formula	symmetry	system	theory	remark	result
RhSi	Pnma	Ti migration by the vacancy mechanism, on Rh's site, paired with a vacancy of Rh, axes b < a < c, rich limits set by the pure elements or spontaneous vacancies, ignoring other compounds	PBEsol on r²SCAN geometries	the same calculation in r2SCAN missed its lab check; an upper bound; diffusion in real samples may be far faster	Q with thermal equilibrium vacancies (Rh-rich limit) 5.62 eV; Q with thermal equilibrium vacancies (Si-rich limit) 3.85 eV
ScAl	Pm-3m	Bi migration by the vacancy mechanism, on Al's site, paired with a vacancy of Al, rich limits set by the pure elements or spontaneous vacancies, ignoring other compounds	RPBE on r²SCAN geometries	the same calculation in r2SCAN missed its lab check; the whole cell distorts, so it may depend on the cell's size; an upper bound; diffusion in real samples may be far faster	Q with thermal equilibrium vacancies (Sc-rich limit) 2.41 eV; Q with thermal equilibrium vacancies (Al-rich limit) 3.27 eV
NbAl3	I4/mmm	Pt migration by the vacancy mechanism, on Al's site, paired with a vacancy of Al, rich limits set by the pure elements or spontaneous vacancies, ignoring other compounds	RPBE on r²SCAN geometries	the same calculation in r2SCAN missed its lab check; diffusion in real samples may be far faster	Q with thermal equilibrium vacancies (Nb-rich limit) 3.72 eV; Q with thermal equilibrium vacancies (Al-rich limit) 4.28 eV
titanium carbide (TiC)	Fm-3m, #225	sodium diffusion by exchange with a vacancy, on Ti's site, paired with a vacancy of Ti, rich limits set by the pure elements or spontaneous vacancies, ignoring other compounds	RPBE on r²SCAN geometries	the same calculation in r2SCAN missed its lab check; a lower path may be missing; diffusion in real samples may be far faster	Q with thermal equilibrium vacancies (Ti-rich limit) 6.02 eV; Q with thermal equilibrium vacancies (C-rich limit) 5.52 eV
TiTaN₂	I4₁/amd, #141	V_N-mediated Mn_N diffusion, an ordered alloy	optB86b-vdW on r²SCAN geometries	the same calculation in r2SCAN missed its lab check; a lower path may be missing; diffusion in real samples may be far faster	activation energy for diffusion including the vacancy formation energy relative to N₂ 4.05 eV
ditungsten carbide (W₂C)	P-31m, #162	manganese diffusion by exchange with a vacancy, on W's site, paired with a vacancy of W, rich limits set by the pure elements or spontaneous vacancies, ignoring other compounds	r²SCAN	this method missed its lab check; a lower path may be missing; diffusion in real samples may be far faster	Q with thermal equilibrium vacancies (W-rich limit) 4.11 eV; Q with thermal equilibrium vacancies (C-rich limit) 4.07 eV
OsAl	Pm-3m	Ru migration by the vacancy mechanism, on Os's site, paired with a vacancy of Os, rich limits set by the pure elements or spontaneous vacancies, ignoring other compounds	r²SCAN	this method missed its lab check; an upper bound; diffusion in real samples may be far faster	Q with thermal equilibrium vacancies (Os-rich limit) 4.25 eV; Q with thermal equilibrium vacancies (Al-rich limit) 3.37 eV
Ag	Fm-3m	Si migration by the vacancy mechanism, on Ag's site, paired with a vacancy of Ag	optB86b-vdW on r²SCAN geometries	the same calculation in r2SCAN missed its lab check on differences between solutes	intrinsic diffusion activation energy (equilibrium vacancies) 1.30 eV; Q at fixed vacancy concentration 0.35 eV
zirconium nitride (ZrN)	Fm-3m, #225	antimony diffusion by exchange with a vacancy, on N's site, paired with a vacancy of N, rich limits set by the pure elements or spontaneous vacancies, ignoring other compounds	optB86b-vdW on r²SCAN geometries	the same calculation in r2SCAN missed its lab check; diffusion in real samples may be far faster	Q with thermal equilibrium vacancies (Zr-rich limit) 2.99 eV; Q with thermal equilibrium vacancies (N-rich limit) 5.81 eV
MoC	P-6m2	Zn migration by the vacancy mechanism, on C's site, paired with a vacancy of C, rich limits set by the pure elements or spontaneous vacancies, ignoring other compounds	RPBE on r²SCAN geometries	the same calculation in r2SCAN missed its lab check; diffusion in real samples may be far faster	Q with thermal equilibrium vacancies (Mo-rich limit) 3.05 eV; Q with thermal equilibrium vacancies (C-rich limit) 3.42 eV
iridium oxide (IrO₂)	P4₂/mnm, #136	iron diffusion by exchange with a vacancy, on Ir's site, paired with a vacancy of Ir, rich limits set by the pure elements or spontaneous vacancies, ignoring other compounds	optB86b-vdW on r²SCAN geometries	the same calculation in r2SCAN missed its lab check; a saddle isn't fully relaxed; a lower path may be missing; diffusion in real samples may be far faster	Q with thermal equilibrium vacancies (Ir-rich limit) 6.96 eV; Q with thermal equilibrium vacancies (O-rich limit) 4.12 eV
TiSi2	Cmcm	Ga migration by the vacancy mechanism, on Si's site, paired with a vacancy of Si, axes a < c < b, rich limits set by the pure elements or spontaneous vacancies, ignoring other compounds	optB86b-vdW on r²SCAN geometries	the same calculation in r2SCAN missed its lab check; diffusion in real samples may be far faster	Q with thermal equilibrium vacancies (Ti-rich limit) 0.72 eV; Q with thermal equilibrium vacancies (Si-rich limit) 1.57 eV